Computed values

r²SCAN run on FO7Sn4 [Imm2, #44] finished: photon-energy span of the optically clear window above the lowest-lying plasmon mode = 3.38 eV, photon-energy span of the hyperbolic band = 0.05 eV, metric chroma (C*) = 19, CIE L* = 15, a* (CIE 1976 L*a*b*) = 7, b* (yellowness/blueness) = -18
r²SCAN run on Cu3In intermetallic [P63/mmc, #194] finished: compression modulus = 124 GPa